At the DFT-r2SCAN level, AlNi (Pm-3m) (pulled along [100] under a steady isostatic pressure of 8 GPa, otherwise free to deform, stress and strain zeroed after pressurization) shows a deformation enthalpy at 30% elongation of 193.9 meV/atom, a deformation enthalpy at 32.5% elongation of 228.7 meV/atom, a deformation enthalpy at 35% elongation of 268.6 meV/atom and a deformation enthalpy at 37.5% elongation of 314.1 meV/atom.